Computed values

According to DFT-HSE06, Si replacing Hf next to F replacing O (Si_{Hf}–F_{O}) in monoclinic HfO2 in P21/c, monoclinic (most favourable atomic arrangement for each defect charge) (remark: not checked against measurements) has a lowest principal value of the elastic dipole (positive if it expands the crystal) (charge -1, Fermi level at the valence band top) of 5.4 eV, a middle principal value of the elastic dipole (positive if it expands the crystal) (charge -1, Fermi level at the valence band top) of 9.5 eV and a highest principal value of the elastic dipole (positive if it expands the crystal) (charge -1, Fermi level at the valence band top) of 14.6 eV. At the DFT-HSE06 level, a C vacancy (V_{C}) in 4H-SiC (most favourable atomic arrangement for each defect charge) (remark: not checked against measurements) shows a lowest principal value of the elastic dipole (positive if it expands the crystal) (charge +2, Fermi level at the valence band top) of -4.7 eV, a middle principal value of the elastic dipole (positive if it expands the crystal) (charge +2, Fermi level at the valence band top) of 1.8 eV and a highest principal value of the elastic dipole (positive if it expands the crystal) (charge +2, Fermi level at the valence band top) of 1.8 eV. At the DFT-PBEsol level, an Al vacancy next to Si replacing Al (V_{Al}–Si_{Al}) in wurtzite AlN (in the lowest-lying minimum on its diffusion path) (remark: a rival form or path lies close; not checked against measurements) shows a lowest principal value of the elastic dipole (positive if it expands the crystal) (charge -2, Fermi level at the valence band top) of -12.3 eV, a middle principal value of the elastic dipole (positive if it expands the crystal) (charge -2, Fermi level at the valence band top) of 10.3 eV and a highest principal value of the elastic dipole (positive if it expands the crystal) (charge -2, Fermi level at the valence band top) of 10.3 eV. At the DD-r2SCAN level, Ta replacing Ga (Ta_{Ga}) in InGaZnO4 (indium gallium zinc oxide) in P2/m, monoclinic (cations ordered, energetically most favourable configuration at each charge) (remark: not checked against measurements) shows a lowest principal value of the elastic dipole (positive if it expands the crystal) (charge +2, Fermi level at the valence band top) of 6.8 eV, a middle principal value of the elastic dipole (positive if it expands the crystal) (charge +2, Fermi level at the valence band top) of 9.6 eV and a highest principal value of the elastic dipole (positive if it expands the crystal) (charge +2, Fermi level at the valence band top) of 20.7 eV. According to DFT-r2SCAN, interstitial Be in β-Si3N4 in P63/m (in the lowest form on its migration path) (remark: a rival form or path lies close; not checked against measurements) has a lowest principal value of the elastic dipole (positive if it expands the crystal) (charge +2, Fermi level at the valence band top) of 3.5 eV, a middle principal value of the elastic dipole (positive if it expands the crystal) (charge +2, Fermi level at the valence band top) of 10.6 eV and a highest principal value of the elastic dipole (positive if it expands the crystal) (charge +2, Fermi level at the valence band top) of 10.7 eV. According to DFT-r2SCAN, an interstitial Ti atom (Ti_{i}) in monoclinic Ga2O3 (in the lowest-lying minimum on its diffusion path) (remark: a rival form or path lies close; not checked against measurements) has a lowest principal value of the elastic dipole (positive if it expands the crystal) (charge +4, Fermi level at the valence band top) of 1.5 eV, a middle principal value of the elastic dipole (positive if it expands the crystal) (charge +4, Fermi level at the valence band top) of 18.3 eV and a highest principal value of the elastic dipole (positive if it expands the crystal) (charge +4, Fermi level at the valence band top) of 28.9 eV. At the DD-r2SCAN level, Ru replacing Ga (Ru_{Ga}) in wurtzite GaN (most favourable atomic arrangement for each defect charge) (remark: the spin is unsure; not checked against measurements) shows a lowest principal value of the elastic dipole (positive if it expands the crystal) (charge -1, Fermi level at the valence band top) of 8.5 eV, a middle principal value of the elastic dipole (positive if it expands the crystal) (charge -1, Fermi level at the valence band top) of 8.5 eV and a highest principal value of the elastic dipole (positive if it expands the crystal) (charge -1, Fermi level at the valence band top) of 12.0 eV. At the DFT-HSE06 level, As on Si's site next to a vacancy of Si in diamond cubic Si in Fd-3m (in the lowest form on its migration path) (remark: the same calculation in r2SCAN missed its lab check) shows a lowest principal value of the elastic dipole (positive if it expands the crystal) (charge -1, Fermi level at the valence band top) of -11.2 eV, a middle principal value of the elastic dipole (positive if it expands the crystal) (charge -1, Fermi level at the valence band top) of -11.2 eV and a highest principal value of the elastic dipole (positive if it expands the crystal) (charge -1, Fermi level at the valence band top) of -2.2 eV. According to DFT-HSE06, interstitial F next to interstitial H in monoclinic ZrO2 in P21/c (in its lowest form at each charge) (remark: the pair may not be bound; not checked against measurements) has a lowest principal value of the elastic dipole (positive if it expands the crystal) (charge -2, Fermi level at the valence band top) of 1.2 eV, a middle principal value of the elastic dipole (positive if it expands the crystal) (charge -2, Fermi level at the valence band top) of 5.6 eV and a highest principal value of the elastic dipole (positive if it expands the crystal) (charge -2, Fermi level at the valence band top) of 8.8 eV. At the DFT-r2SCAN level, Cd replacing Cu (Cd_{Cu}) in khatyrkite (CuAl2) (remark: not checked against measurements) shows a lowest principal value of the elastic dipole (positive if it expands the crystal) of 9.3 eV, a middle principal value of the elastic dipole (positive if it expands the crystal) of 9.3 eV and a highest principal value of the elastic dipole (positive if it expands the crystal) of 11.8 eV. According to DFT-PBEsol, an interstitial F atom (F_{i}) in argutite (GeO2) (in the lowest-lying minimum on its diffusion path) (remark: a rival form or path lies close; not checked against measurements) has a lowest principal value of the elastic dipole (positive if it expands the crystal) (charge -1, Fermi level at the valence band top) of 6.0 eV, a middle principal value of the elastic dipole (positive if it expands the crystal) (charge -1, Fermi level at the valence band top) of 9.6 eV and a highest principal value of the elastic dipole (positive if it expands the crystal) (charge -1, Fermi level at the valence band top) of 13.0 eV. At the DFT-r2SCAN level, an interstitial N atom (N_{i}) in HfZrO4 (hafnium zirconium oxide) in Pc, monoclinic (atomically ordered alloy, global-minimum geometry for each charge state q) (remark: the supercell may bias an open shell's anisotropy; not checked against measurements) shows a lowest principal value of the elastic dipole (positive if it expands the crystal) (charge 0) of 1.7 eV, a middle principal value of the elastic dipole (positive if it expands the crystal) (charge 0) of 10.4 eV and a highest principal value of the elastic dipole (positive if it expands the crystal) (charge 0) of 16.7 eV. According to DFT-r2SCAN, a Zn vacancy next to Ga replacing Zn (V_{Zn}–Ga_{Zn}) in wurtzite ZnO (in the lowest-lying minimum on its diffusion path) (remark: a rival form or path lies close; not checked against measurements) has a lowest principal value of the elastic dipole (positive if it expands the crystal) (charge -1, Fermi level at the valence band top) of -1.6 eV, a middle principal value of the elastic dipole (positive if it expands the crystal) (charge -1, Fermi level at the valence band top) of -0.9 eV and a highest principal value of the elastic dipole (positive if it expands the crystal) (charge -1, Fermi level at the valence band top) of -0.1 eV. According to HSEsol, B replacing Si (B_{Si}) in hafnon (HfSiO4) (most favourable atomic arrangement for each defect charge) (remark: the supercell may bias an open shell's anisotropy; not checked against measurements) has a lowest principal value of the elastic dipole (positive if it expands the crystal) (charge 0) of -14.6 eV, a middle principal value of the elastic dipole (positive if it expands the crystal) (charge 0) of -10.0 eV and a highest principal value of the elastic dipole (positive if it expands the crystal) (charge 0) of -4.2 eV. According to DFT-HSE06, an oxygen divacancy (V_{O}–V_{O}) in tetragonal rutile SnO2 (most favourable atomic arrangement for each defect charge) (remark: not checked against measurements) has a lowest principal value of the elastic dipole (positive if it expands the crystal) (charge +2, Fermi level at the valence band top) of -6.5 eV, a middle principal value of the elastic dipole (positive if it expands the crystal) (charge +2, Fermi level at the valence band top) of -1.6 eV and a highest principal value of the elastic dipole (positive if it expands the crystal) (charge +2, Fermi level at the valence band top) of 11.6 eV. At the DFT-PBEsol level, an interstitial Pt atom (Pt_{i}) in alpha-quartz SiO2 in P3221, trigonal (in the lowest-lying minimum on its diffusion path) (remark: a rival form or path lies close; not checked against measurements) shows a lowest principal value of the elastic dipole (positive if it expands the crystal) (charge 0) of 0.8 eV, a middle principal value of the elastic dipole (positive if it expands the crystal) (charge 0) of 1.9 eV and a highest principal value of the elastic dipole (positive if it expands the crystal) (charge 0) of 9.8 eV.